Task: estimate the DFT-r2SCAN result for a Si dangling bond (backed by three Si) near the interface of SiO2 on Si0.75Ge0.25(001) strained to Si (0.8 Å into the Si0.75Ge0.25 from interface 2, total charge 0, reaction: Si• + H2 → Si-H + H) (remark: one path at one site in one model; an end point may not be fully relaxed; the same calculation in HSE06 missed its lab check).
Answer: reaction energy at infinite separation of reactants and products 1.29 eV

Q: What does LC-ωPBE give for Ge dangling bond with two Ge and one O back bonds near the Ge(001)/Al2O3 interface (0.9 Å into the Ge from interface 1, the upper (001) face of Ge against Al2O3, total charge 0, reaction: Ge• + HCl → Ge-Cl + H) (remark: one path at one site in one model; not checked against measurements)?
A: The reaction energy at infinite separation of reactants and products is 1.16 eV.

Q: What does RPBE give for a Si-centred dangling bond with O₂Si back-bonds near the interface of SiO2 grown on Si(111) (1.4 Å into the amorphous SiO2 from interface 1, total charge 0, reaction: Si• + HCl → Si-Cl + H) (remark: one path at one site in one model; not checked against measurements)?
A: The reaction energy at infinite separation of reactants and products is 0.51 eV.